DFT results

When At$_6$Rb$_2$Te (I4/m, No. 87) is calculated with HSE06, the E$_{form}$ is -1.07 eV/atom.